Computed values

* Ca4ClFN4 (C2): r2SCAN meta-GGA electronic DOS in a window of about ±0.2 eV centered on the Fermi energy 0.305 states/eV per atom
* C16H8Te3 (P212121): HSE06+D3(BJ) theoretical Eg 2.8 eV
* Ti2Ag (I4/mmm), -2.25% uniaxial strain along [001]: DFT (PBEsol) electronic DOS in a window of about ±0.2 eV centered on the Fermi energy 0.610 states/eV per atom, average band velocity magnitude at EF 3.542 10⁵ m/s
* Ni3Pd3Pt2 (R3m): PET-OMat-S (machine-learned potential) elastic stiffness constant C44 61.21 GPa, ν_VRH 0.337, isotropic aggregate VP 4.640 km s⁻¹, transverse wave speed cT in a polycrystalline solid 2.302 km s⁻¹, Debye temperature ΘD from the average sound velocity 320.0 K